DFT results

crystal & system & theory & remark & Al 2p core-level binding energy shift relative to substitutional Al on the Mg site in charge state +1 [eV] \\
\hline
periclase (MgO) & H–Al complex (H$_\text{i}$–Al$_\text{Mg}$), charge 0, atom: Al with 6 O at 1.79 to 2.02 Å, part of the defect & PBEsol ΔSCF on r2SCAN geometries & such values missed their lab check, which had only other elements & -0.73 \\